* Cu₂O(100) with 5.6 bridging OH/nm² (model of native copper oxide), reaction O-[C4H12NSi]* + Ru(EtCp)2 → O-Ru(EtCp)* + [C4H12NSi]EtCp (Ru(EtCp)2 = bis(ethylcyclopentadienyl)ruthenium) at a full inhibitor layer of bis(dimethylamino)dimethylsilane (bound by SiMe2(NMe2)2 + H* → SiC4H12N* + C2H7N; 1.4 per nm²), 1.43 nm² supercell, gas pressure 10 Pa: transition-state theory on rev-vdW-DF2//r2SCAN+rVV10 (remark: not checked against measurements; from a constrained structure, not a true saddle; the final products' energy is unknown; with estimated vibrations) common logarithm of the net per-site reaction rate in s⁻¹ at 150 °C, competition from other reactions ignored -45.5, common logarithm of the net per-site reaction rate in s⁻¹ at 250 °C, competition from other reactions ignored -37.1, common logarithm of the net per-site reaction rate in s⁻¹ at 350 °C, competition from other reactions ignored -31.4
* bare Mo(110) surface, reaction MoCp2H2 → C10H11Mo* + H* (by C-H scission; MoCp2H2 = bis(cyclopentadienyl)dihydridomolybdenum) at a full inhibitor layer of butanethiol (bound by BuSH → C4H9S* + ½ H2; 5.9 per nm²), 1.54 nm² supercell, gas pressure 10 Pa: transition-state theory on rev-vdW-DF2//r2SCAN+rVV10 (remark: not checked against measurements; a structure isn't fully relaxed; from a constrained structure, not a true saddle; the final products' energy is unknown; the inhibitors move aside, over an unknown barrier; with estimated vibrations) common logarithm of the net per-site reaction rate in s⁻¹ at 150 °C, competition from other reactions ignored -56.5, common logarithm of the net per-site reaction rate in s⁻¹ at 250 °C, competition from other reactions ignored -46.0, common logarithm of the net per-site reaction rate in s⁻¹ at 350 °C, competition from other reactions ignored -38.8
* amorphous WO3 with 4.1 OH per nm² (a model of tungsten's native oxide), reaction O-H* + Hf(OiPr)4 → O-Hf(OiPr)3* + iPrOH (Hf(OiPr)4 = tetraisopropoxohafnium), 1.46 nm² cell, gas at 10 Pa: transition-state theory on ωB97M-V//r2SCAN+rVV10 (remark: r2SCAN+rVV10 missed its lab check on sticking probabilities; an upper limit; no saddle was found; one patch of a glass that a learned potential made; other bonds change too) common logarithm of the net per-site reaction rate in s⁻¹ at 150 °C, competition from other reactions ignored 4.1, common logarithm of the net per-site reaction rate in s⁻¹ at 250 °C, competition from other reactions ignored 4.1, common logarithm of the net per-site reaction rate in s⁻¹ at 350 °C, competition from other reactions ignored 4.0, common logarithm of the net per-site reaction rate in s⁻¹ at 450 °C, competition from other reactions ignored 4.0
* hydroxylated monoclinic ZrO₂ (-111) surface with a bridging OH density of 4.5 nm⁻², reaction [C4H8O]H* + HfCl4 → [C4H8O]HfCl3* + HCl at a full inhibitor layer of butanal (bound by butanal + H* → C4H9O*; 3.0 per nm²), 1.33 nm² supercell, gas pressure 10 Pa: transition-state theory on r2SCAN+rVV10 (remark: not checked against measurements; an unconfirmed saddle; the separated products may be too high; with estimated vibrations) common logarithm of the net per-site reaction rate in s⁻¹ at 150 °C, competition from other reactions ignored 4.2, common logarithm of the net per-site reaction rate in s⁻¹ at 250 °C, competition from other reactions ignored 4.1, common logarithm of the net per-site reaction rate in s⁻¹ at 350 °C, competition from other reactions ignored 4.1
* OH-terminated amorphous SiO₂ (4.1 OH nm⁻²), reaction O-H* + AlMe3 → O-AlMe2* + CH4 (AlMe3 = trimethylaluminium) at a full inhibitor layer of (dimethylamino)trimethylsilane (bound by SiMe3(NMe2) + H* → SiC3H9* + C2H7N; 2.8 per nm²), less one molecule per cell,, 1.45 nm² supercell, gas pressure 10 Pa: transition-state theory on HSE06-D3(BJ)//r2SCAN+rVV10 (remark: not checked against measurements; one patch of a glass that a learned potential made; the slab has a lower form; with estimated vibrations) common logarithm of the net per-site reaction rate in s⁻¹ at 150 °C, competition from other reactions ignored 0.6, common logarithm of the net per-site reaction rate in s⁻¹ at 250 °C, competition from other reactions ignored 0.1, common logarithm of the net per-site reaction rate in s⁻¹ at 350 °C, competition from other reactions ignored -0.2
* bare W(110) surface, reaction Mo(PhEt)2 → C16H19Mo* + H* (by C-H scission; Mo(PhEt)2 = bis(ethylbenzene)molybdenum) at a full inhibitor layer of ethanol (bound by EtOH → C2H5O* + ½ H2; 6.7 per nm²), 1.48 nm² supercell, gas pressure 10 Pa: transition-state theory on r2SCAN+rVV10 (remark: not checked against measurements; an unconfirmed saddle; assumes that the H is carried off; with estimated vibrations) common logarithm of the net per-site reaction rate in s⁻¹ at 150 °C, competition from other reactions ignored -19.7, common logarithm of the net per-site reaction rate in s⁻¹ at 250 °C, competition from other reactions ignored -16.6, common logarithm of the net per-site reaction rate in s⁻¹ at 350 °C, competition from other reactions ignored -14.3
* bare Ru(0001), reaction [C4H10O3P]H* + Hf(MeCp)2Me(OMe) → [C4H10O3P]Hf(MeCp)2(OMe)* + CH4 (Hf(MeCp)2Me(OMe) = methoxo(methyl)bis(methylcyclopentadienyl)hafnium) at a full inhibitor layer of butylphosphonic acid (bound by BuPO3H2 → PC4H10O3* + ½ H2; 5.7 per nm²), 1.57 nm² cell, gas at 10 Pa: transition-state theory on r2SCAN+rVV10 (remark: not checked against measurements; from a constrained structure, not a true saddle; its electronic state is in doubt; the final products' energy is unknown; the reference layer relaxed to a lower form; with estimated vibrations) common logarithm of the net per-site reaction rate in s⁻¹ at 150 °C, competition from other reactions ignored -75.5, common logarithm of the net per-site reaction rate in s⁻¹ at 250 °C, competition from other reactions ignored -61.9, common logarithm of the net per-site reaction rate in s⁻¹ at 350 °C, competition from other reactions ignored -52.7
* bare Cu(111) surface, reaction [C5H4N]* + Ru(tmm)(CO)3 → [C5H4N]Ru(tmm)(CO)2* + CO (Ru(tmm)(CO)3 = tricarbonyl(trimethylenemethane)ruthenium) at a full inhibitor layer of pyridine (bound by pyridine → C5H4N* + ½ H2; 4.7 per nm²), less one molecule per cell,, 1.48 nm² supercell, gas pressure 10 Pa: transition-state theory on r2SCAN+rVV10 (remark: not checked against measurements; from a constrained structure, not a true saddle; the final products' energy is unknown; with estimated vibrations) common logarithm of the net per-site reaction rate in s⁻¹ at 150 °C, competition from other reactions ignored -32.2, common logarithm of the net per-site reaction rate in s⁻¹ at 250 °C, competition from other reactions ignored -26.2, common logarithm of the net per-site reaction rate in s⁻¹ at 350 °C, competition from other reactions ignored -22.0
* amorphous Si₃N₄ with 4.3×10¹⁴ cm⁻² NH₂ and 4.3×10¹⁴ cm⁻² NH, reaction N-[C4H8O]* + Ru(EtCp)2 → N-Ru(EtCp)* + [C4H8O]EtCp* (Ru(EtCp)2 = bis(ethylcyclopentadienyl)ruthenium) at a full inhibitor layer of butanal (bound by butanal → C4H8O*; 0.9 per nm²), 1.16 nm² supercell, gas pressure 10 Pa: transition-state theory on optB88-vdW//r2SCAN+rVV10 (remark: not checked against measurements; a structure isn't fully relaxed; from a constrained structure, not a true saddle; its edge-sharing tetrahedra may be unusually reactive; one patch of a glass that a learned potential made; the final products' energy is unknown; the slab has a lower form; with estimated vibrations) common logarithm of the net per-site reaction rate in s⁻¹ at 150 °C, competition from other reactions ignored -53.4, common logarithm of the net per-site reaction rate in s⁻¹ at 250 °C, competition from other reactions ignored -43.3, common logarithm of the net per-site reaction rate in s⁻¹ at 350 °C, competition from other reactions ignored -36.5
* OH-terminated amorphous Al₂O₃ (7.2 OH nm⁻²), reaction O-H* + Hf(NMe2)4 → O-Hf(NMe2)3* + HNMe2 (Hf(NMe2)4 = tetrakis(dimethylamido)hafnium) at a full inhibitor layer of aniline (bound by aniline + OH* → C6H6N* + H2O; 4.5 per nm²), less one molecule per cell,, 1.11 nm² supercell, gas pressure 10 Pa: transition-state theory on rev-vdW-DF2//r2SCAN+rVV10 (remark: not checked against measurements; from a constrained structure, not a true saddle; one patch of a glass that a learned potential made; the final products' energy is unknown; the slab has a lower form; with estimated vibrations) common logarithm of the net per-site reaction rate in s⁻¹ at 150 °C, competition from other reactions ignored -55.8, common logarithm of the net per-site reaction rate in s⁻¹ at 250 °C, competition from other reactions ignored -46.3, common logarithm of the net per-site reaction rate in s⁻¹ at 350 °C, competition from other reactions ignored -39.9
* a-MoO₃ surface (4.1 OH nm⁻²) representing the native oxide of molybdenum, reaction O-H* + Hf(NEtMe)4 → O-Hf(NEtMe)3* + HNEtMe (Hf(NEtMe)4 = tetrakis(ethylmethylamido)hafnium), 1.46 nm² supercell, gas pressure 10 Pa: transition-state theory on optB88-vdW//r2SCAN+rVV10 (remark: r2SCAN+rVV10 missed its lab check on sticking probabilities; an electron probably moves on adsorption; an upper limit; no saddle was found; one patch of a glass that a learned potential made) common logarithm of the net per-site reaction rate in s⁻¹ at 150 °C, competition from other reactions ignored 4.1, common logarithm of the net per-site reaction rate in s⁻¹ at 250 °C, competition from other reactions ignored 4.1, common logarithm of the net per-site reaction rate in s⁻¹ at 350 °C, competition from other reactions ignored 4.0, common logarithm of the net per-site reaction rate in s⁻¹ at 450 °C, competition from other reactions ignored 4.0
* clean (100) surface of TiN, reaction WF6 → WF5* + F* at a full inhibitor layer of acetylacetone (enol) (bound by Hacac → C5H7O2* + ½ H2; 3.4 per nm²), less one molecule per cell,, 1.78 nm² supercell, gas pressure 10 Pa: transition-state theory on rev-vdW-DF2//r2SCAN+rVV10 (remark: not checked against measurements; from a constrained structure, not a true saddle; its electronic state is in doubt; the adsorbed precursor is ionized, so this holds only at about one per cell; the rate leaves out the wait in a deeper state, so may be far too fast; the top may be a constrained point on the way into the layer; with estimated vibrations) common logarithm of the net per-site reaction rate in s⁻¹ at 250 °C, competition from other reactions ignored 3.9, common logarithm of the net per-site reaction rate in s⁻¹ at 400 °C, competition from other reactions ignored 3.3, common logarithm of the net per-site reaction rate in s⁻¹ at 550 °C, competition from other reactions ignored 2.9
* fluorine-functionalized amorphous HfO₂ at a coverage of 6.7 F/nm², reaction MoF6 → MoF5* + F* (with one of the surface's O pulled off it and onto the Mo in the product's settled form), 1.19 nm² supercell, gas pressure 10 Pa: transition-state theory on r2SCAN+rVV10 (remark: this method missed its lab check on sticking probabilities; includes a rearrangement of the surface; one patch of a glass that a learned potential made; the product can fall back, so it assumes a further step that takes 1 s; the slab has a lower form) common logarithm of the net per-site reaction rate in s⁻¹ at 150 °C, competition from other reactions ignored 4.2, common logarithm of the net per-site reaction rate in s⁻¹ at 250 °C, competition from other reactions ignored 4.2, common logarithm of the net per-site reaction rate in s⁻¹ at 350 °C, competition from other reactions ignored 4.2, common logarithm of the net per-site reaction rate in s⁻¹ at 450 °C, competition from other reactions ignored 3.4
* bare Pt(111) surface, reaction MoO2Cl2 → MoO2Cl* + Cl* at a full inhibitor layer of (dimethylamino)trimethylsilane (bound by SiMe3(NMe2) → SiC5H14N* + ½ H2; 1.8 per nm²), 1.67 nm² supercell, gas pressure 10 Pa: transition-state theory on optB88-vdW//r2SCAN+rVV10 (remark: not checked against measurements; the product can fall back, so it assumes a further step that takes 1 s; with estimated vibrations) common logarithm of the net per-site reaction rate in s⁻¹ at 250 °C, competition from other reactions ignored -5.7, common logarithm of the net per-site reaction rate in s⁻¹ at 400 °C, competition from other reactions ignored -7.3, common logarithm of the net per-site reaction rate in s⁻¹ at 550 °C, competition from other reactions ignored -8.3
* bare Co(0001) surface, reaction Hf(NMe2)4 → Hf(NMe2)3* + NMe2* (Hf(NMe2)4 = tetrakis(dimethylamido)hafnium) at a full inhibitor layer of acetic acid (bound by AcOH → C2H3O2* + ½ H2; 6.8 per nm²), less one molecule per cell,, 1.47 nm² supercell, gas pressure 10 Pa: transition-state theory on optB88-vdW//r2SCAN+rVV10 (remark: not checked against measurements; from a constrained structure, not a true saddle; the product can fall back, so it assumes a further step that takes 1 s; the top may be a constrained point on the way into the layer; with estimated vibrations) common logarithm of the net per-site reaction rate in s⁻¹ at 150 °C, competition from other reactions ignored -7.0, common logarithm of the net per-site reaction rate in s⁻¹ at 250 °C, competition from other reactions ignored -9.2, common logarithm of the net per-site reaction rate in s⁻¹ at 350 °C, competition from other reactions ignored -10.7
* Si(100)-(2×1), with one H on each dimer atom, reaction Si-H* + Mo(MeCp)(CO)2(NO) → Si-Mo(CO)2(NO)* + MeCpH (Mo(MeCp)(CO)2(NO) = dicarbonyl(methylcyclopentadienyl)(nitrosyl)molybdenum), 1.18 nm² cell, gas at 10 Pa: transition-state theory on HSE06-D3(BJ)//r2SCAN+rVV10 (remark: r2SCAN+rVV10 missed its lab check on sticking probabilities; with estimated vibrations) common logarithm of the net per-site reaction rate in s⁻¹ at 150 °C, competition from other reactions ignored -18.2, common logarithm of the net per-site reaction rate in s⁻¹ at 250 °C, competition from other reactions ignored -15.0, common logarithm of the net per-site reaction rate in s⁻¹ at 350 °C, competition from other reactions ignored -12.7, common logarithm of the net per-site reaction rate in s⁻¹ at 450 °C, competition from other reactions ignored -11.1